## intermetallic VMoIrCu (Pmmm, no. 47)
HSEsol results
lowest optical phonon frequency at Γ (imaginary shown as negative): 128.6 cm⁻¹